First-principles data

- gas-phase reaction InCl2(NHEt) → InCl2(NH2) + C2H4: ωB97M-V (remark: not checked against measurements) one-step activation enthalpy at 298 K 281.0 kJ mol⁻¹, Gibbs free energy of activation at 298 K and 1 bar (one step) 281 kJ mol⁻¹, Gibbs free energy of activation at 500 K and 1 bar (one step) 281 kJ mol⁻¹, Gibbs free energy of activation at 700 K and 1 bar (one step) 281 kJ mol⁻¹, entropy of activation at 298 K and 1 bar (one step) 1 J/(mol K)
- isolated neutral B–Pb atom pair, lowest electronic state found, relative to the separate atoms: scalar-relativistic Hartree-Fock (remark: not checked against measurements) two-body interaction energy at 0.2 Å separation 6523.0 eV, two-body interaction energy at 0.25 Å separation 4062.1 eV, two-body interaction energy at 0.3 Å separation 2683.3 eV, two-body interaction energy at 0.35 Å separation 1828.1 eV, two-body interaction energy at 0.4 Å separation 1286.0 eV, two-body interaction energy at 0.45 Å separation 934.0 eV